Calculated properties

Task: estimate the GGA-PBEsol result for the (112̄0) SnSi₈C surface (R3m, no. 160) (slab thickness = 5.6 Å).
Answer: surface energy γ 0.82 J m-2

Task: estimate the SevenNet-l3i5 (machine-learned potential) result for the (100) PtTe₅ surface (P2/m, no. 10) (slab thickness = 10.2 Å).
Answer: surface energy γ 0.07 J m-2